Computed values

Crystal  Symmetry  Theory  Remark  Energy of mixing from Ca2SnS3 and Ca2SnSe3 in the Immm structure [meV/atom]
Ca2SnSe2S  Imm2  r²SCAN+D3(BJ)-ATM  doubtful: it includes the strain energy of another functional's geometry  7.609